DFT results

MoPt2TeSe5 in No. 8 by optPBE-vdW → DOS near EF (about ±0.2 eV) 0.226 states/eV per atom
cubic calcium zirconate by HSE → calculated band-gap energy 4.90 eV